Task: estimate the HSE06@PBE result for Cs2Se (caesium selenide) (P6_3/mmc, no. 194) (pressurized to 0.5 GPa).
Answer: calculated band gap 2.82 eV

Task: estimate the MACE-MPA-0 (machine-learned potential) result for Co4SiGe3 (R3, no. 146) (+2% (0001) biaxial strain, out-of-plane dimension fixed).
Answer: energy relative to the unstrained cell 11.60 meV/atom and mean in-plane stress, positive in tension 7.248 GPa

Experimentally, SnTe (Fm-3m) has a density of 6.44 g/cm³ and a = 6.313 Å (300 K).
Q: What does DFT-PBEsol give for rock-salt tin(II) telluride?
A: The density is 6.569 g/cm³, the mean distance to the nearest neighbour is 3.146 Å, the lattice constant a is 6.292 Å and the mean distance from the Sn site to its 6 nearest neighbours is 3.146 Å.

Q: What does PET-OMat-S+D3(BJ) (machine-learned potential) give for Ca6As2Cl3Br3 (Pmmm, no. 47) (under biaxial strain of -3% in the (001) plane)?
A: The volume is 26.3 Å³/atom.

Task: estimate the DFT (r2SCAN) result for HfAl2BaO6 (P4/mmm, no. 123).
Answer: calculated smallest direct gap 2.960 eV

Q: What does DFT-PBEsol give for Zn6HfSrGe3 (P-6, no. 174)?
A: The lattice constant a is 7.473 Å, the lattice constant c is 3.974 Å, the density is 7.571 g/cm³, the mean distance to the nearest neighbour is 2.605 Å, the shortest distance from Zn to its first shell of neighbours is 2.505 Å and the longest distance from Zn to its first shell of neighbours is 2.954 Å.

Q: What does DFT (LDA) give for Hf2ZrTiO8 (Pmm2)?
A: The calculated smallest direct gap is 2.265 eV.

Q: What does PBE+U give for Ti3FeKO8 (Cm, no. 8)?
A: The magnetic moment is 0.00 μB/atom.

Task: estimate the PET-OMAD-S (machine-learned potential) result for ScRh6C2Se2 (Pm).
Answer: volume 13.9 Å³/atom

Task: estimate the DFT (r2SCAN) result for Ga8Y3 (Immm, no. 71).
Answer: formation energy -0.63 eV/atom

Task: estimate the WC result for Al2NiRu (P4/mmm, no. 123) (shear strain of +3% between the [100] and [001] directions).
Answer: density of states within about 0.2 eV of the Fermi level 0.351 states/eV per atom and mean Fermi velocity 5.274 10⁵ m/s

Task: estimate the DFT-PBEsol result for Zn7HgSe4S4 (Pm, no. 6) (under biaxial strain of +1% in the (001) plane).
Answer: electron effective mass 0.11 m_e

Q: What does DFT-PBEsol give for AgCoCa2 (P4/mmm, no. 123) (under biaxial strain of +2% in the (001) plane)?
A: The strain normal to the (001) plane is -2.500 %.

Q: What does DFT (r2SCAN) give for NiAs (nickel arsenide) (P6_3/mmc, no. 194) (from an initial WZ structure) (remark: doubtful: it includes the strain energy of another functional's geometry)?
A: The energy relative to the Cmc21 structure is 270.6 meV/atom.

Q: What does MACE-MPA-0+D3(BJ) (machine-learned potential) give for Zn3S2Se (C222, no. 21)?
A: The formation energy is -0.63 eV/atom.

Q: What does HSEsol give for Sn2VS6 (P-3m1, no. 164)?
A: The magnetic moment is 0.11 μB/atom.